DFT results

harmonic transition-state theory on optB88-vdW//rev-vdW-DF2 predicts that the loss of H from cyclo[CH₂CHCHCHCHCH](a) to yield C₆H₆(a) + H(a) on Mo(321) (remark: the same calculation in rev-vdW-DF2 missed its lab check on barriers) has a log10 of the rate constant of the forward reaction in s⁻¹ at 200 °C of 11.5, a log10 of the rate constant of the forward reaction in s⁻¹ at 300 °C of 11.8, a log10 of the rate constant of the forward reaction in s⁻¹ at 400 °C of 12.1 and a log₁₀(k_−1/s⁻¹), reverse step, per site with θ = 1 for each reacting adsorbate, T = 300 °C of 4.4.

LAK on r²SCAN geometries gives a Ga atom (neighbours O at 1.76, 1.77 and 1.80 Å; nearest metal Ga at 3.07 Å; 2.54 Å from the defect) at an O vacancy (charge +2; the missing O was bonded to 1 In, 1 Ga and 1 Zn; nearest metals Zn at 1.9 Å, In at 2.2 Å, Ga at 2.5 Å, Ga at 3.2 Å and Ga at 3.3 Å) in low-density a-InGaZnO₄ model with ρ = 4.75 g·cm⁻³ (remark: such values missed their lab check; a learned potential made the glass) a quadrupole interaction constant C_Q of the ⁷¹Ga nucleus of 60.1 MHz and an EFG tensor asymmetry of 0.19.

ωB97M-V//r²SCAN+rVV10 gives the reaction O-H* + MoO2Cl2 → O-MoO2Cl* + HCl at a full inhibitor layer of pinacolborane (bound by HBpin + H* → BC6H12O2* + H2; 2.8 per nm²) on amorphous SiO₂ with 4.1 OH per 100 Å² of surface (1.45 nm² surface unit cell) (remark: not checked against measurements; one patch of a glass that a learned potential made; the reference layer relaxed to a lower form; the slab has a lower form) an ETS relative to the separated reactants of 1.04 eV, an ETS − EIS, with the adsorbed state as initial state (IS) of 1.55 eV, a final-state energy with products adsorbed, relative to reactants at infinite separation of 0.85 eV and an energy of the separated products relative to the separated reactants of 0.82 eV.

RPBE//rev-vdW-DF2 predicts that the reaction Ru(C6H6)(chd)* → Ru(C6H6)* + chd* on Ru(0001) precovered with 1.3 chd per nm² (1.59 nm² cell, chd: 1,3-cyclohexadiene) (remark: the search may have missed a lower arrangement of the layer; the clean surface's value is doubtful; only an estimate, as no saddle converged; it binds differently on the clean surface) has a ΔETS relative to the clean surface (gas-phase reference for both) of 2.53 eV.